DFT results

formula, space group, system, functional, result
intermetallic Sr6Mg23, "Fm-3m, no. 225", -, r²SCAN, theoretical energy band gap 0.00 eV
Ba2LaO3 (barium lanthanum oxide), "Immm, no. 71", (001) surface plane, r²SCAN, E_vac − E_F 2.67 eV
Cd2Ge3O8, "P4332, no. 212", -, G₀W₀@r2SCAN, hole Fermi-surface complexity factor from one-shot GW 4.4; single-shot GW effective mass of holes in the lightest direction 4.77 mₑ; maximum directional hole effective mass (G₀W₀) 4.77 mₑ; assured G₀W₀ valence-band complexity factor 1.6; assured DOS mass m_d* for holes from G₀W₀ 7.79 mₑ
La2YSb2, P4/mbm, -, PBEsol, mean atomic volume 30.3 Å³/atom
Hf3GaO (hafnium gallium oxide), "Cmcm, no. 63", (010) surface plane, r²SCAN, E_vac − E_F 3.64 eV
intermetallic LaRhCd3, "P21/m, no. 11", -, r2SCAN with the coupling to phonons, "r2SCAN electronic specific heat coefficient γ, including any spin-orbit correction 6.35 mJ/(mol K²)"
Sr2CoO3 (strontium cobalt oxide), "Immm, no. 71", -, r2SCAN+rVV10, formation energy from the elements -2.45 eV per atom
AlSiTe3, "P-31m, no. 162", -, r²SCAN, theoretical Kane energy E_P of the lowest direct interband transition 0.01 eV
GaSiO3, P-31m, -, r²SCAN, "κ_L along the highest-κ direction at 300 K (r2SCAN, BTE) 29.21 W/(m·K)"
intermetallic FeNi7, "P4/mmm, no. 123", -, r²SCAN, mean atomic volume 10.7 Å³/atom
intermetallic Hf2Pt3, "I4/mmm, no. 139", -, r2SCAN+rVV10, calculated density 17.97 g/cm^3; E_compound − E_competing phases 12 meV per atom; cohesive energy (E_coh) 7.52 eV per atom; DOS at E_F 0.40 per eV per atom
Cu2NiO3, Pmmn, "temperature: 300, grain: 1", Boltzmann equation in r2SCAN+U, "mean relative phonon linewidth at 300 K (BTE, r2SCAN+U) 1.52 %; proportion of κ_lat due to intermode phonon tunnelling at 300 K (Boltzmann transport, r²SCAN+U) 1.77 %"